formula & space group & functional & remark & ΔE$_{mix}$ vs. R$\bar{3}$m Cs$_3$Na$_3$As$_2$ and R$\bar{3}$m Cs$_3$K$_3$As$_2$ [meV/atom] \\
\hline
ordered Cs$_{1.5}$K$_{0.5}$NaAs & C2/m, No. 12 & PBEsol & doubtful: the cell and its end members may not have kept one structure & -9.894 \\
ordered Cs$_{1.5}$KNa$_{0.5}$As & C2/m, No. 12 & r²SCAN & doubtful: the cell and its end members may not have kept one structure & -15.04 \\